Simulation summary

orthorhombic Pd₂AuBi (Pmma) was studied in r2SCAN+rVV10, where its formation enthalpy equals -0.16 eV/atom.
Within HSE06, monoclinic BaZr(AsO₄)₂ (C2/m) is found to have a formation enthalpy of -2.30 eV/atom.
orthorhombic Ba₃VO₆ (Cmc2₁) was studied in r2SCAN, where its formation enthalpy equals -2.81 eV/atom.
tetragonal Sc₃In₂Ga (P4/mmm) was studied in r2SCAN, where its formation enthalpy equals -0.58 eV/atom.
Within r2SCAN, orthorhombic CdZn₁₁Ti₂₄O₆₀ (Imm2) is found to have a formation enthalpy of -2.79 eV/atom.
monoclinic La₆Ir₃Ag (P2₁/m) was studied in r2SCAN+rVV10, where its formation enthalpy equals -0.60 eV/atom.
monoclinic Cs₂Gd₆N₂Te₇ (C2/m) was studied in r2SCAN+rVV10, where its formation enthalpy equals -1.73 eV/atom.
clinohedrite (CaZnSiO₄·H₂O) was studied in r2SCAN, where its formation enthalpy equals -2.29 eV/atom.
Within r2SCANh, cubic Pb₁₆HfTi₁₅O₄₈ (Fm3̄m) is found to have a formation enthalpy of -2.53 eV/atom.
Within r2SCAN, cubic ScZr₃N₄ (Pm3̄m) is found to have a formation enthalpy of -2.03 eV/atom.
Within r2SCAN+rVV10, orthorhombic TbRhSb (Pnma) is found to have a formation enthalpy of -1.14 eV/atom.
Within r2SCAN, double perovskite La₂ZnRhO₆ is found to have a formation enthalpy of -2.51 eV/atom.